DFT results

formula	system	method	remark	energy relative to AbA Ba stacking [meV per unit cell]	spacing of the atomic planes bounding the van der Waals gap [Å]	ΔV (top vacuum − bottom vacuum) [mV]
antiparallel bilayer of boron phosphide on WS2 with its upper layer shifted 5/6 of the cell's long diagonal from AbA Ac stacking	sites lettered from the bottom, anions in capitals, strained to a common lattice, AbA Ba is at 1/3	r²SCAN+rVV10	not checked against measurements	5.83	3.607	111.2